crystal  case  functional  result
gaseous VCl3(NHMe)⁻  triplet, anion of: trichloro(methylamido)vanadium  ωB97X-D3(BJ)  energy of zero-point vibrations 1.545 eV
gaseous BH2(tBu)  name: (tert-butyl)borane  ωB97X-D3(BJ)  energy of zero-point vibrations 3.869 eV
gaseous Ge(NMe2)2⁻  doublet, anion of: bis(dimethylamido)germanium  ωB97X-D3(BJ)  energy of zero-point vibrations 4.406 eV
gaseous InH(OtBu)⁻  singlet, anion of: (tert-butoxo)hydridoindium  ωB97X-D3(BJ)  energy of zero-point vibrations 3.508 eV
gaseous Ge(dmamp)  name: (1-dimethylamino-2-methyl-2-propoxo)germanium  ωB97X-D3(BJ)  energy of zero-point vibrations 5.498 eV
gaseous BMe2(OCH2CF3)  name: dimethyl(2,2,2-trifluoroethoxy)borane  ωB97X-D3(BJ)  energy of zero-point vibrations 3.456 eV
gaseous Bi(OMe)3⁺  doublet, cation of: trimethoxobismuth  ωB97X-D3(BJ)  energy of zero-point vibrations 3.329 eV
gaseous GeH3F  name: fluorogermane  ωB97X-D3(BJ)  energy of zero-point vibrations 0.701 eV; harmonic frequency of the softest vibrational mode 639 1/cm; highest vibrational frequency in the harmonic approximation 2219 1/cm
gaseous MoI5⁻  triplet, anion of: molybdenum pentaiodide  ωB97X-D3(BJ)  energy of zero-point vibrations 0.096 eV; harmonic frequency of the softest vibrational mode 32 1/cm; highest vibrational frequency in the harmonic approximation 279 1/cm
gaseous BBr3(OMe2)  name: tribromo(dimethyl ether)boron  ωB97X-D3(BJ)  energy of zero-point vibrations 2.450 eV
gaseous GeMeBr⁻  doublet, anion of: bromo(methyl)germanium  ωB97X-D3(BJ)  energy of zero-point vibrations 0.978 eV; harmonic frequency of the softest vibrational mode 152 1/cm; highest vibrational frequency in the harmonic approximation 3109 1/cm
gaseous SiMe2Et⁻  singlet, anion of: ethyldimethylsilicon  ωB97X-D3(BJ)  energy of zero-point vibrations 3.731 eV